First-principles data

- orthorhombic LaYO3 (Pnma): DFT-r2SCAN energy above hull 16 meV/atom, cohesive energy 7.08 eV/atom, density 6.00 g/cm³
- Sc4SeS2 (R-3m), (0001) surface, ending in half a plane of Se over Sc: DFT-r2SCAN tensile surface stress averaged over directions 1.6 N/m
- monoclinic C3 O2 Zr6 (C2/m): DFT-r2SCAN nearest neighbours (Zr–C) 2.24 Å, nearest neighbours (Zr–O) 2.35 Å
- alpha-quartz SiO2 (P3221), S on O's site next to interstitial Li: DFT-r2SCAN (remark: the host may rearrange around S_O–Li_i(0); the host may rearrange around S_O–Li_i(-1)) metastable transition level above valence band (0/-1) 4.69 eV
- monoclinic Hg1 Nd2 O4 (C2/m), (311) facet, outermost layer 0.5 O (out of NdO), subsurface half a plane of Hg, O, NdO$_{0.5}$ (out of NdO) and NdO: DFT-r2SCAN outer atoms move out from slab middle (O) -0.14 Å
- MnFeTe2 (P-4m2): r2SCAN+rVV10 layer electron affinity 4.43 eV, layer thickness between outermost nuclei 3.43 Å, layer spacing in the crystal 6.30 Å, shortest contact between layers 4.04 Å
- monoclinic Cl6 Ho1 Na3 (P2$_{1}$/c), (10-1) facet, outermost layer Cl, subsurface Cl, from the bulk band edges: r2SCAN+rVV10 (remark: 4f levels left out) electron affinity 2.3 eV
- delafossite AgAlO$_{2}$ (R-3m), (11-20) facet, outermost layer AgAlO$_{2}$, subsurface AgAlO$_{2}$: DFT-r2SCAN outer atoms move out from slab middle (O) 0.04 Å, outer atoms move out from slab middle (Al) -0.27 Å, outer atoms move out from slab middle (Ag) 0.12 Å
- Zr6TiBi2 (P-62m), (10-10) surface, ending in Zr over Bi: DFT-r2SCAN tensile surface stress averaged over directions 0.8 N/m
- orthorhombic In3 Se2 (Fdd2), (111) facet, outermost layer In, subsurface Se and In: r2SCAN+rVV10 work function 4.2 eV
- tetragonal La2 Mn2 O3 Se2 (I4/mmm), (101) facet, outermost layer half a plane of MnO, subsurface La, from the bulk band edges: DFT-HSE06 electron affinity 1.2 eV
- cubic Mg6 O8 Ti1 (Fm-3m), Tm substituting for Mg: r2SCAN with HSE06 band edges (remark: 4f levels left out) transition level above valence band (+1/0) 4.60 eV, transition level below conduction band (+1/0) 0.87 eV
- cubic Ag1 In5 S8 (F-43m), N substituting for S, at (0.38, 0.38, 0.38) on a 16e lattice site: r2SCAN with HSE06 band edges transition level above valence band (+3/+2) 0.08 eV, transition level below conduction band (+3/+2) 0.87 eV
- tetragonal Ba1 F1 Ga1 O4 Sr2 (I4/mcm), (112) facet, outermost layer half a plane of Ga$_{2}$F$_{2}$, subsurface O: DFT-r2SCAN surface energy 1.0 J/m²
- orthorhombic Ru1 Sc3 Si3 (Pnma), (101) facet, outermost layer Si, subsurface Sc, Sc and Si: DFT-r2SCAN surface energy 1.7 J/m²
- orthorhombic ordered ZnSn$_{0.5}$Si$_{0.5}$N$_{2}$ (Pmn2$_{1}$), H interstitial defect: r2SCAN with HSE06 band edges transition level above valence band (+1/0) 2.52 eV, transition level below conduction band (+1/0) 0.03 eV
- tetragonal Al1 Ga1 S4 Sr1 (P4/nbm), Ga-on-Al antisite defect, optimal growth conditions for forming the defect: r2SCAN with HSE06 band edges formation energy with Fermi level in mid gap 0.03 eV
- monoclinic I4 Pb1 V1 (C2/m): DFT-HSE06 theoretical layer band gap 3.14 eV
- antiperovskite Yb3SnO (Pm-3m), (111) surface, ending in half a plane of O over Yb3Sn: DFT-r2SCAN tensile surface stress averaged over directions 0.3 N/m
- orthorhombic Cu1 Ho1 S2 (Pnma), (001) facet, outermost layer Cu, subsurface half a plane of S and 2 Ho: DFT-r2SCAN (remark: 4f levels left out) tensile surface stress averaged over directions 0.3 N/m
- Ga1 N1, complex formed by O substituting for N and O substituting for N: DFT-HSE06 binding energy (positive if they attract) (Fermi level at the valence band's top) -0.46 eV, binding energy (positive if they attract) (Fermi level at mid-gap) -0.46 eV, binding energy (positive if they attract) (Fermi level at the conduction band's bottom) -0.28 eV, binding energy (positive if they attract) (between neutral defects) -0.28 eV
- monoclinic F1 O4 Pb1 Re1 (C2/m): r2SCAN+rVV10 layer ionisation energy 7.54 eV, layer electron affinity 3.05 eV, layer thickness between outermost nuclei 2.79 Å, layer spacing in the crystal 4.46 Å, shortest contact between layers 2.79 Å
- monoclinic ZrO$_{2}$ (P2$_{1}$/c), Zr vacancy: DFT-r2SCAN (remark: v_Zr can rearrange into a lower defect) metastable transition level above valence band (-2/-3) 1.39 eV, metastable transition level above valence band (-3/-4) 1.05 eV
- Suzuki phase Na$_{6}$CdCl$_{8}$, Ag substituting for Cd: DFT-HSE06 (remark: further charges may be stable) transition level above valence band (+1/0) 0.75 eV, transition level below conduction band (+1/0) 4.85 eV, transition level above valence band (0/-1) 2.09 eV, transition level below conduction band (0/-1) 3.51 eV